Simulation summary

Ag3 Cs1 Er2 Te5 (Cmcm, orthorhombic); r²SCAN+rVV10; highest phonon frequency 155 cm-1; highest longitudinal phonon frequency at gamma 155 cm-1; mean phonon frequency 89 cm-1; Debye temperature of the mean phonon frequency 172 K; widest phonon gap 0 cm-1; zero point energy 16.6 meV/atom
AsTe (C2); r²SCAN+rVV10; polar well depth upper bound 27.2 meV/atom; non-polar reference's energy above the crystal 27.2 meV/atom
chalcopyrite TlCuS2; DFT (r2SCAN) (remark: without LO-TO splitting); highest zone-center phonon 290 cm⁻¹
As1 Mg1 P1 Sn1 (Cc, monoclinic); r²SCAN+rVV10 and r²SCAN; strongest Raman line 201 cm-1; strongest Raman line percent of area 23; strongest Raman line efficiency 1800 ×10⁻⁹ per cm per sr; total Raman efficiency 7900 ×10⁻⁹ per cm per sr; mean electronic permittivity 8.82
GdNi2P2 (I4/mmm); DFT (r2SCAN); calculated band gap 0.0 eV
BaAg2SnS4 (I222); DFT (r2SCAN); highest phonon frequency 368 cm-1; highest longitudinal phonon frequency at gamma 368 cm-1; mean phonon frequency 157 cm-1; Debye temperature of the mean phonon frequency 301 K; widest phonon gap 56 cm-1; zero point energy 29.1 meV/atom
KAlP4O12 (C2/m), holes; r²SCAN + SOC (remark: The holes are so heavy that they may hop rather than move in bands, which the calculation assumes); Seebeck coefficient at 900 K (doping 1e+18 per cm³) 776 μV/K; Seebeck coefficient at 900 K (doping 1e+19 per cm³) 578 μV/K; Seebeck coefficient at 900 K (doping 1e+20 per cm³) 379 μV/K; Seebeck coefficient at 900 K (doping 1e+21 per cm³) 180 μV/K
Be1 P2 (P2_1/c, monoclinic); DFT (r2SCAN); highest polar longitudinal frequency 665 cm-1